{"compound": "titanium(III) nitride", "space_group": "No. 225", "system": "(110)[1-10] shear at a constant hydrostatic pressure of 4 GPa, other stress components relaxed, stress and strain relative to the hydrostatic state", "method": "r²SCAN", "remark": "not checked against measurements; approximate; only a few wavevectors were tested", "true stress at the first instability (by a soft phonon) [GPa]": 28.3, "engineering shear strain at the first instability [%]": 12.9}
{"compound": "NiAl", "space_group": "Pm-3m", "system": "under a constant hydrostatic tension of 2 GPa, in tension along [111], other stresses relaxed, stress and strain counted from the hydrostatic state", "method": "r²SCAN", "remark": "not checked against measurements; approximate; only a few wavevectors were tested", "true stress at the first instability (by a soft phonon) [GPa]": 21.4, "engineering tensile strain at the first instability [%]": 12.0}